DFT results

Formula & System & Method & Shortest bond from adsorbate N to surface Ru [Å] & N-N bond length within the adsorbate [Å] \\
\hline
N$_2$ on EtCp-precovered Ru(0001) (1.9 EtCp/nm²) & slab cell with a surface area of 1.59 nm² & rev-vdW-DF2 & 1.93 & 1.13 \\